Calculated properties

TaZrC2 (P4/mmm) / GGA-PBE / volume: 12.0 Å³/atom
NaCu2Br3 (Cmcm) / GGA-PBEsol / hole mass (harmonic mean over directions): 1.792 m_e